r2SCAN+rVV10 gives an MFM capacitor at 0 V (ferroelectric: tetragonal P4mm PbTiO3 (001), both electrodes: Pt (001)) (17 cation planes thick, ending in TiO2, at -3% biaxial strain, fcc Pt strained to fit the film, abrupt single-domain model, at the interface that the polarization points away from) (remark: not checked against measurements) an areal density of contacts from the film's O to the electrode's Pt of 14.1 per nm², a shortest length of contacts from the film's O to the electrode's Pt of 2.04 Å, a mean length of contacts from the film's O to the electrode's Pt of 2.04 Å, an areal density of contacts from the film's Ti to the electrode's Pt of 28.3 per nm², a shortest length of contacts from the film's Ti to the electrode's Pt of 3.13 Å and a mean length of contacts from the film's Ti to the electrode's Pt of 3.13 Å.